According to r2SCAN+rVV10, an ordered Ge0.5Si0.5Se2(001) slab (I-4) has a surface formation energy of 0.59 J m-2. According to DFT-r2SCAN, Al4O12Si3 (I-42d) (temperature: 300) has a lattice thermal conductivity κ_L in the c direction at room temperature from the phonon BTE with the r2SCAN functional of 16.42 W m⁻¹ K⁻¹.